Simulation summary

At the r²SCAN level, HfTa3O8 (space group R-3) shows a density of states within about 0.4 eV of the Fermi level of 0.631 states/eV per atom.

At the GGA-PBE level, a freestanding sheet of NbS₂ shows a work function of 6.09 eV.